First-principles data

- a free-standing (100) film of 6 cation layers cut from monoclinic (P21/c) ZrO2, with 2 NH3 taken up on each face per 28 Å² cell: r2SCAN+rVV10 (remark: not checked against measurements) spacing between cation layers 1 and 2 (counted from the surface, mean of both faces) 2.231 Å, spacing between cation layers 2 and 3 (counted from the surface, mean of both faces) 2.806 Å, spacing between cation layers 3 and 4 (counted from the surface, mean of both faces) 2.256 Å